Calculated properties

α-quartz SiO2, Sn_Si-Al_Si, C1-symmetric defect with net charge 0 by r²SCAN -> average Al–O bond length over 3 bonds to the defect Al 1.719 angstrom, total spin moment m_spin 1 μB
ZnGaInO4 [P2/m, no. 10], O_i-Al_Ga, row-ordered Ga/Zn, charge state -2, C1 symmetry by HSE06 at r2SCAN's lattice (remark: the structure may be metastable in r2SCAN) -> average Al–O bond length over 3 bonds to the defect Al 1.792 angstrom, bond length r(O–Ga) in the defect centre 1.855 angstrom